## InTe (R-3m)
r2SCAN+rVV10 results
mean on site force constant (In): 111 N/m
mean on site force constant (Te): 94 N/m